1. InAl6Sb7 (R3m): MS-B86bl (remark: doubtful: it includes the strain energy of another functional's geometry) formation energy -0.16 eV per atom
2. Cd3SSe2 (P6_3mc, #186), (10-10) facet, 3.7 Å thick film: LDA electron affinity 4.12 eV
3. Nb2MoCo (Fm-3m, #225): SevenNet-l3i5 (machine-learned potential) shear modulus (Hill average) 17.93 GPa, Young's modulus (Hill average) 52.15 GPa, elastic constant C11 209.4 GPa, elastic constant C12 180.3 GPa, elastic constant C44 20.66 GPa, Poisson's ratio (Hill average) 0.454
4. In4AlSb5 (F222): HSE06 calculated widest gap near the Fermi level 0.616 eV, calculated gap between filled and empty levels 0.616 eV
5. Cd2ZnSeTe2 (Cm, #8): r2SCAN formation energy -0.63 eV per atom
6. VCo2Ga (Fm-3m): r2SCAN (remark: doubtful: the average over energy may be far from the value at the Fermi level itself, and can even change the other way) spin polarisation near the Fermi level 75.15 %
7. Sc4Ru3Ga (R-3m, #166), (10-10) facet, 5.2 Å thick film: r2SCAN+SOC density of states within about 0.2 eV of the Fermi level 0.574 states/eV per atom
8. BaCa6 (R-3), (10-10) surface, 9.5 Å film: optPBE-vdW calculated band gap 0.00 eV
9. Ga5Al2As2Sb5 (P1, #1): GW (G₀W₀@r2SCAN) calculated widest gap near the Fermi level 0.985 eV, calculated gap between filled and empty levels 0.985 eV
10. TaNb2Mo3 (Amm2): PBEsol volume 16.3 Å³ per atom
11. AgLiCdSiSe2S2 (P1, #1): HSE06 median energy of the optical transitions 7.032 eV, energy of mixing from AgLiCdSiS4 and AgLiCdSiSe4 in the I-4 structure 2.095 meV/atom
12. TiZn3 (P6_3/mmc, #194): r2SCAN lattice constant a 5.569 Å, lattice constant c 4.293 Å, density 7.028 g/cm³, mean distance to the nearest neighbour 2.675 Å, shortest distance between two atoms 2.668 Å